Compound  Space group  Method  Remark  Effective mass of electrons [m_e]
CsRb3C4N4  Fmm2  DFT (PBEsol)  doubtful  1.19